Computed values

Q: What does r2SCAN meta-GGA give for orthorhombic CoNiSi (space group No. 62)?
A: The E_form is -0.42 eV per atom.

Task: estimate the r2SCAN meta-GGA result for Mn3Pt12Ga (space group P4/mmm).
Answer: E_form -0.50 eV per atom

Experiment gives Fe2O3 (R-3c) a formation enthalpy of -824.2 kJ/mol.
Task: estimate the r2SCAN+U result for Rh2O3(II)-type Fe2O3 (space group Pbcn).
Answer: E_form -1.65 eV per atom

Task: estimate the HSE06+D3 result for orthorhombic Ho2S3 (space group No. 62).
Answer: E_form -2.44 eV per atom

Q: What does r2SCAN meta-GGA give for Nb4SiC3 (space group P63/mmc)?
A: The E_form is -0.61 eV per atom.

Task: estimate the r2SCAN+D4 result for rhombohedral Bi4SeS2 (space group No. 166).
Answer: E_form -0.28 eV per atom

Q: What does r2SCAN+U give for orthorhombic Ba2LaCu2NbO8 (space group No. 46)?
A: The E_form is -2.68 eV per atom.

Task: estimate the r2SCAN+rVV10 result for orthorhombic Sr2Zn2GaSi (space group No. 69).
Answer: E_form -0.42 eV per atom

Q: What does r2SCAN+rVV10 give for orthorhombic La3ZnSn2 (space group No. 62)?
A: The E_form is -0.78 eV per atom.

Task: estimate the r2SCAN+rVV10 result for triclinic BiZrO4 (space group No. 2).
Answer: E_form -2.45 eV per atom

Task: estimate the r2SCAN meta-GGA result for BaIn2O4 (space group P63).
Answer: E_form -2.03 eV per atom

Task: estimate the HSE06 hybrid DFT result for tetragonal CuAl2AsSe2 (space group No. 119).
Answer: E_form -0.73 eV per atom

Task: estimate the r2SCAN meta-GGA result for tetragonal Mg2ZrCu (space group No. 129).
Answer: E_form -0.08 eV per atom

Q: What does r2SCAN meta-GGA give for Ti2Nb5 (space group C2/m)?
A: The E_form is 0.03 eV per atom.

In the lab, In2S3 (I41/amd) shows a formation enthalpy of -0.718 eV/atom (Knudsen mass spectrometry).
Task: estimate the r2SCAN meta-GGA result for epsilon-In2S3.
Answer: E_form -0.75 eV per atom

Task: estimate the r2SCAN+U result for triclinic Cu5V2O10 (space group No. 2).
Answer: E_form -1.44 eV per atom